Within DFT (r2SCAN), an isolated Al impurity in BaAg2Sn2 (I4/mmm, #139) (remark: it replaces Ag; with a chemical potential of -0.04 eV for the replaced atom) is found to have an impurity solution energy relative to its pure element of -0.07 eV.